Simulation summary

Task: estimate the LDA result for Pb4SSe3 (Cmmm).
Answer: formation energy from the elements -0.55 eV atom⁻¹

Q: What does HISS give for MgHf<sub>2</sub>C (R3m, No. 160) (cell parameters taken from MgTi<sub>2</sub>C)?
A: The electronic DOS in a window of about ±0.2 eV centered on the Fermi energy is 0.478 states/eV per atom and the Fermi-surface average of v<sub>F</sub> is 3.931 10⁵ m/s.

Q: What does LAK give for PtAsS (P2<sub>1</sub>3, No. 198)?
A: The electronic DOS in a window of about ±0.4 eV centered on the Fermi energy is 0.455 states/eV per atom.

Q: What does HSE06 give for YSc2Ge4 (Immm)?
A: The average volume per atom is 19.9 Å3/atom.

Q: What does r2SCAN+SOC give for ordered Hf<sub>0.5</sub>Ti<sub>2.5</sub>C<sub>2</sub> (P3m1, No. 156)?
A: The formation energy from the elements is -0.85 eV atom⁻¹.

Task: estimate the r2SCAN result for Cu<sub>2</sub>ZnSnS<sub>3</sub>Se (Cc, No. 9) (biaxial ε<sub>∥</sub> = +1%, (001) plane).
Answer: longest center-to-vertex distance in the Se coordination polyhedron 2.564 Å and lattice strain Δd/d<sub>0</sub> of the (001) planes -0.974 %

Q: What does r2SCAN give for UPb (I4<sub>1</sub>/amd, No. 141)?
A: The calculated bandgap is 0.00 eV.

Q: What does r2SCAN give for Zr<sub>2</sub>VMnGe<sub>2</sub> (P-4m2, No. 115) (remark: doubtful)?
A: The net spin moment is 0.21 μ_B/atom.